Crystal  Space group  System  Theory  Remark  Energy of formation [eV per atom]
Zr7TaC4N4  Pm  -  optB88-vdW  doubtful: it includes the strain energy of another functional's geometry  -1.37
Hf2Sn  I4/mmm  -  vdW-DF-C09  doubtful: it includes the strain energy of another functional's geometry  -0.35
Cs2AgPbCl6  Fm-3m  -  rev-vdW-DF2  doubtful: it includes the strain energy of another functional's geometry  -1.47
TiCu3Ni2  R3m  -  OFR2  -  -0.09
InSiS3  P-31m  -  LDA  doubtful: it includes the strain energy of another functional's geometry  -0.68
RbLi2AsCl6  R-3  -  AM05  doubtful: it includes the strain energy of another functional's geometry  -1.37
Ta2NbGe2  P4/mbm  -  vdW-DF2  -  -0.05
CoAg  P-3m1  -  TM  doubtful: it includes the strain energy of another functional's geometry  0.25
Sc4AsTe4  C2/m  -  TM  doubtful: it includes the strain energy of another functional's geometry  -1.33
InGa4NAs4  R3m  -  r2SCAN  -  -0.34
LiCuHPS4  P1  -  WC  doubtful: it includes the strain energy of another functional's geometry  -0.47
HfNbSn2S8  Pm  2D sheet, 1L  HSE06+D3(BJ)  doubtful: it includes the strain energy of another functional's geometry  -0.89
EuRhSi3  I4mm  -  MACE-MPA-0 (machine-learned potential)  -  -0.71
Hf2Zr2S5Te3  Pm  -  LDA  doubtful: it includes the strain energy of another functional's geometry  -1.35
Mo2W2ReS9Te  Cm  -  mBEEF  doubtful: it includes the strain energy of another functional's geometry  -0.59
Y2Pt6P  C2/m  -  revTPSS  doubtful: it includes the strain energy of another functional's geometry  -0.94
ordered Nb3Al0.5Ga0.5  Pm-3  -  LDA  doubtful: it includes the strain energy of another functional's geometry  -0.18
LaCrF6  Fm-3m  -  HSE06  -  -3.68
PtAu  P63/mmc  -  r2SCAN+SOC  -  0.03
Au4Cu  I4/mmm  -  PET-MAD-S 1.6 (machine-learned potential)  -  -0.02
Ru2RhAl3  P-3m1  -  r2SCAN  -  -0.90
TiCo2Al2  R3m  -  BLYP  doubtful: it includes the strain energy of another functional's geometry  -0.18
Bi3SbS2Se2Te2  Cm  -  r2SCAN+D3(BJ)  -  -0.37
Hf4ZrTiS2Se10  P1  -  LDA  doubtful: it includes the strain energy of another functional's geometry  -1.40